{"compound": "gas-phase EI fragmentation pathway WOI₂ + e⁻ → WOI + I⁺ + 2e⁻", "method": "ωB97M-V//ωB97X-D3(BJ)", "remark": "not checked against measurements; includes a large, rough spin-orbit shift", "thermochemical threshold energy at 0 K [eV]": 13.60}
{"compound": "loss of neutral C₂H₄ on electron ionization of gas-phase Rh(C₂H₄) to leave Rh⁺ and 2 free electrons", "method": "B2GP-PLYP-D3(BJ)//ωB97X-D3(BJ)", "remark": "not checked against measurements; an atom's spin-orbit lowering may be too small", "thermochemical threshold energy at 0 K [eV]": 9.27}